Simulation summary

At the RPBE//r2SCAN+rVV10 level, the reaction Ru(EtCp)2 → C14H17Ru* + H* (by C-H scission; Ru(EtCp)2 = bis(ethylcyclopentadienyl)ruthenium) on bare ruthenium(0001) (1.01 nm² surface unit cell) (remark: not checked against measurements) shows an annealed-surface reaction energy, separated reactants to adsorbed products of 0.83 eV.